Calculated properties

CuAlTe2 [R3m] / GGA-PBEsol / softest optical mode frequency at q = 0 (negative if unstable): 38.37 cm^-1
strontium metavanadate [C2/m, #12], +1.6% biaxial strain parallel to (010) / GGA-PBEsol / softest optical mode frequency at q = 0 (negative if unstable): 82.42 cm^-1 / orientationally averaged electronic relative permittivity εr,∞: 4.882 / polarization-averaged long-wavelength refractive index: 2.209
nitrogen [P6_3/mmc, #194], at a pressure of 1 GPa / PBEsol+D3(BJ) / softest optical mode frequency at q = 0 (negative if unstable): -66.65 cm^-1
MoNb3 [Fm-3m, #225] / DFT-LDA / softest optical mode frequency at q = 0 (negative if unstable): 195.3 cm^-1
MgCd4S3Te2 [R3m], on the lattice of MgZn4S3Te2 / GGA-PBEsol / softest optical mode frequency at q = 0 (negative if unstable): -37.58 cm^-1
CaGeN [P4/nmm], +2% uniaxial strain along [001] / GGA-PBEsol / softest optical mode frequency at q = 0 (negative if unstable): 119.6 cm^-1
lithium stannate [Cmmm, #65], +1.2% uniaxial deformation along [100] / HSE / softest optical mode frequency at q = 0 (negative if unstable): 254.2 cm^-1
Mg3Te2S [Cc], +0.75% biaxial strain in the (001) plane / GGA-PBEsol / softest optical mode frequency at q = 0 (negative if unstable): 42.69 cm^-1 / orientationally averaged electronic relative permittivity εr,∞: 5.304 / polarization-averaged long-wavelength refractive index: 2.303
ZrAs2O6F2 [P-3m1] / PET-OMAD-S+D3(BJ) (machine-learned potential) / softest optical mode frequency at q = 0 (negative if unstable): -43.71 cm^-1
IrZr2 [I4/mcm, #140] / GGA-PBEsol / softest optical mode frequency at q = 0 (negative if unstable): 73.31 cm^-1
Cd3Mg2S3Se2 [R3m, #160], -3% biaxial strain parallel to (0001) / r²SCAN / softest optical mode frequency at q = 0 (negative if unstable): 24.06 cm^-1
AuSr2As [R-3m, #166] / MACE-MPA-0 (machine-learned potential) / softest optical mode frequency at q = 0 (negative if unstable): 53.62 cm^-1